DFT results

HfGeSi₂O₈ [P2₁] / GGA-PBEsol (remark: doubtful: the cell and its end members may not have kept one structure) / mixing enthalpy with respect to P21 HfSiO₄ and P21 GeSiO₄: 6.788 meV atom⁻¹
HfGe3Si4O16 [P1] / GGA-PBE (remark: doubtful: it includes the strain energy of another functional's geometry) / mixing enthalpy with respect to P21 HfSiO₄ and P21 GeSiO₄: 7.293 meV atom⁻¹